{"formula": "monoclinic Ga2Ag5", "sg": "C2/c", "xc": "r2SCAN", "ρ [g/cm3]": 9.51, "energy above the convex hull of competing phases [meV per atom]": 23, "E_coh [eV/atom]": 2.85, "DOS at the Fermi level [per eV per atom]": 0.26}
{"formula": "MgCd2ZnTe4", "sg": "I-4", "xc": "rev-vdW-DF2", "ρ [g/cm3]": 5.13, "energy above the convex hull of competing phases [meV per atom]": 7}
{"formula": "tetragonal Ga3CdSr", "sg": "I-4m2", "xc": "r2SCAN", "ρ [g/cm3]": 6.15, "energy above the convex hull of competing phases [meV per atom]": 13, "E_coh [eV/atom]": 2.71, "DOS at the Fermi level [per eV per atom]": 0.23}
{"formula": "monoclinic Ni6Sc2Si", "sg": "C2/m", "xc": "r2SCAN", "ρ [g/cm3]": 6.91, "energy above the convex hull of competing phases [meV per atom]": 17, "E_coh [eV/atom]": 5.04, "DOS at the Fermi level [per eV per atom]": 0.62}
{"formula": "La2RhZn", "sg": "P21/m", "xc": "r2SCAN", "ρ [g/cm3]": 7.16, "energy above the convex hull of competing phases [meV per atom]": 20, "E_coh [eV/atom]": 4.26, "DOS at the Fermi level [per eV per atom]": 0.69}
{"formula": "rhombohedral GaInO2", "sg": "R-3m", "xc": "r2SCAN", "ρ [g/cm3]": 7.10, "energy above the convex hull of competing phases [meV per atom]": 46, "E_coh [eV/atom]": 4.34, "DOS at the Fermi level [per eV per atom]": 0.02}
{"formula": "monoclinic strontium yttrium tantalate", "sg": "P2_1/c", "xc": "r2SCAN+rVV10", "ρ [g/cm3]": 6.43, "energy above the convex hull of competing phases [meV per atom]": -49, "E_coh [eV/atom]": 6.90}
{"formula": "Ni2CrSe4", "sg": "Imma", "xc": "r2SCAN", "ρ [g/cm3]": 6.15, "energy above the convex hull of competing phases [meV per atom]": 23, "E_coh [eV/atom]": 3.78, "DOS at the Fermi level [per eV per atom]": 0.40}
{"formula": "monoclinic As2TeSe6", "sg": "C2/m", "xc": "r2SCAN+D4", "ρ [g/cm3]": 5.68, "energy above the convex hull of competing phases [meV per atom]": 88, "DOS at the Fermi level [per eV per atom]": 0.44}
{"formula": "Ce2BiN", "sg": "P4/nmm", "xc": "r2SCAN+rVV10", "ρ [g/cm3]": 8.09, "energy above the convex hull of competing phases [meV per atom]": -3, "E_coh [eV/atom]": 5.46, "DOS at the Fermi level [per eV per atom]": 0.61}
{"formula": "tetragonal MgAs4", "sg": "P4_12_12", "xc": "r2SCAN+rVV10", "ρ [g/cm3]": 4.65, "energy above the convex hull of competing phases [meV per atom]": -43, "E_coh [eV/atom]": 3.11, "expt.": "density 4.62 g/cm³"}
{"formula": "rhombohedral PtTi9Sc8B36", "sg": "R-3m", "xc": "r2SCAN", "ρ [g/cm3]": 4.60, "energy above the convex hull of competing phases [meV per atom]": 28, "E_coh [eV/atom]": 6.55, "DOS at the Fermi level [per eV per atom]": 0.22}
{"formula": "hexagonal Sc3CsTe4", "sg": "P6_3/mmc", "xc": "r2SCAN+rVV10", "ρ [g/cm3]": 5.40, "energy above the convex hull of competing phases [meV per atom]": 35, "E_coh [eV/atom]": 4.32, "DOS at the Fermi level [per eV per atom]": 0.52}
{"formula": "rhombohedral calcium orthotellurate", "sg": "R-3", "xc": "r2SCAN+rVV10", "ρ [g/cm3]": 4.10, "energy above the convex hull of competing phases [meV per atom]": 8, "E_coh [eV/atom]": 5.30}
{"formula": "rhombohedral Ti3HfBa4O12", "sg": "R3m", "case": "spin polarisation off", "xc": "HSE06", "ρ [g/cm3]": 6.61}
{"formula": "tetragonal MgAg2GeO4", "sg": "I-4", "xc": "r2SCAN", "ρ [g/cm3]": 5.69, "energy above the convex hull of competing phases [meV per atom]": 44, "E_coh [eV/atom]": 4.30}